Computed values

MoPtPdCu [F-43m]
functional: PBEsol
remark: without LO-TO splitting
highest zone-center phonon: 181 cm-1

AuTl [Pnma]
functional: HSE06
remark: without LO-TO splitting
highest zone-center phonon: 114 cm-1

4H-Ge, shear strain of +3% between the [0001] and [11-20] directions
functional: PBEsol
remark: without LO-TO splitting
highest zone-center phonon: 287 cm-1
expt.: unstrained Ge (diamond type, Fd-3m): highest zone-centre phonon = 301 cm⁻¹ (Raman scattering)

ZrCdAl2 [P4/mmm]
functional: HSE06
remark: without LO-TO splitting
highest zone-center phonon: 296 cm-1

MgSn3N [Pm-3m]
functional: PET-OMat-S (machine-learned potential)
remark: without LO-TO splitting
highest zone-center phonon: 126 cm-1

BaRh3Pb2 [P6/mmm]
functional: PET-OMAD-S (machine-learned potential)
remark: without LO-TO splitting
highest zone-center phonon: 207 cm-1

AlIn2N2P [Imm2]
functional: SevenNet-l3i5 (machine-learned potential)
remark: without LO-TO splitting
highest zone-center phonon: 597 cm-1

Hg7Se5Te2 [R3m]
functional: MACE-MPA-0 (machine-learned potential)
remark: without LO-TO splitting
highest zone-center phonon: 157 cm-1